GGA-PBE run on CsHfBr3 (space group P6_3/mmc) finished: near-Fermi-level density of states (DOS, window half-width ≈ 0.4 eV) = 0.432 states/eV per atom
GGA-PBE run on TaMo3N4 (space group C2/m), tungsten substituting for molybdenum (site 1 of 2), 8.33% W doping finished: near-Fermi-level density of states (DOS, window half-width ≈ 0.4 eV) = 0.427 states/eV per atom
PBE+D3(BJ) run on In3Al3P3Sb2As (space group Pmm2) finished: near-Fermi-level density of states (DOS, window half-width ≈ 0.4 eV) = 0.044 states/eV per atom
r²SCAN run on trinickel aluminide (space group Fm-3m) finished: near-Fermi-level density of states (DOS, window half-width ≈ 0.4 eV) = 0.836 states/eV per atom
vdW-DF-cx run on ZrTi2N3 (space group Immm) finished: near-Fermi-level density of states (DOS, window half-width ≈ 0.4 eV) = 0.423 states/eV per atom
LAK run on europium difluoride (space group Fm-3m) finished: near-Fermi-level density of states (DOS, window half-width ≈ 0.4 eV) = 0.167 states/eV per atom, spin polarisation near the Fermi level = 90.26 %, max. atomic spin moment ms = 6.497 Bohr magnetons
r²SCAN run on YRu2Si2 (space group I4/mmm) finished: near-Fermi-level density of states (DOS, window half-width ≈ 0.4 eV) = 0.440 states/eV per atom
vdW-DF-C09 run on Ga6N5As (space group P3m1), neutral Ga vacancy (site 6 of 6), 36-atom cell finished: near-Fermi-level density of states (DOS, window half-width ≈ 0.4 eV) = 0.070 states/eV per atom
optB88-vdW run on tantalum diselenide (space group P6_3/mmc), sulfur substituting for selenium, 1 in every 16 substituted (remark: doubtful) finished: near-Fermi-level density of states (DOS, window half-width ≈ 0.4 eV) = 0.646 states/eV per atom
r²SCAN run on Zr4CN3 (space group Pm-3m) finished: near-Fermi-level density of states (DOS, window half-width ≈ 0.4 eV) = 0.296 states/eV per atom
r2SCAN+rVV10 run on ordered NiGe0.25Si0.75 (space group Pm), neutral interstitial carbon atom, calculated in a cell of 32 atoms finished: near-Fermi-level density of states (DOS, window half-width ≈ 0.4 eV) = 0.318 states/eV per atom
LDA run on ZrVN2 (space group P-3m1), (0001) biaxial strain ε∥ = -4.5%, ordered-cell indexing finished: near-Fermi-level density of states (DOS, window half-width ≈ 0.4 eV) = 0.532 states/eV per atom
GGA-PBE run on C15 HfZn2 (space group Fd-3m), zirconium substituting for hafnium, 1 in every 8 substituted (remark: doubtful) finished: near-Fermi-level density of states (DOS, window half-width ≈ 0.4 eV) = 0.908 states/eV per atom
r²SCAN run on Ag3Sb (space group Pmm2) finished: near-Fermi-level density of states (DOS, window half-width ≈ 0.4 eV) = 0.293 states/eV per atom
WC run on ZrTi3N4 (space group Pm-3m), neutral Ti vacancy, 32-atom cell finished: near-Fermi-level density of states (DOS, window half-width ≈ 0.4 eV) = 0.404 states/eV per atom
GGA-PBE run on Ta2NbN3 (space group P-6), neutral vacancy on the tantalum sublattice (6-fold site), calculated in a cell of 36 atoms finished: near-Fermi-level density of states (DOS, window half-width ≈ 0.4 eV) = 0.199 states/eV per atom
GGA-PBE run on Ti3InN4 (space group Pm-3m), O substituting for N (next to 6 Ti), 1 in 16 finished: near-Fermi-level density of states (DOS, window half-width ≈ 0.4 eV) = 0.392 states/eV per atom
GGA-PBE run on NaCl-type indium monoselenide, antimony substituting for indium, 1 in every 16 substituted finished: near-Fermi-level density of states (DOS, window half-width ≈ 0.4 eV) = 0.452 states/eV per atom
GGA-PBE run on AuCu2 (space group P-3m1), neutral Au vacancy, 27-atom cell (remark: doubtful) finished: near-Fermi-level density of states (DOS, window half-width ≈ 0.4 eV) = 0.317 states/eV per atom
GGA-PBEsol run on Ta5NbC6 (space group P2/m) finished: near-Fermi-level density of states (DOS, window half-width ≈ 0.4 eV) = 0.317 states/eV per atom
LDA run on PdCo3Si8 (space group Cmmm) finished: near-Fermi-level density of states (DOS, window half-width ≈ 0.4 eV) = 0.263 states/eV per atom
PBE+rVV10L run on WC-type niobium mononitride (space group P-6m2) finished: near-Fermi-level density of states (DOS, window half-width ≈ 0.4 eV) = 0.126 states/eV per atom
GGA-PBE run on L10 PdPt, neutral platinum-on-palladium antisite, calculated in a cell of 32 atoms (remark: doubtful) finished: near-Fermi-level density of states (DOS, window half-width ≈ 0.4 eV) = 1.541 states/eV per atom
rev-vdW-DF2 run on Si3CGe2 (space group Cm), arsenic substituting for germanium (site 4 of 4), 25% As doping finished: near-Fermi-level density of states (DOS, window half-width ≈ 0.4 eV) = 0.187 states/eV per atom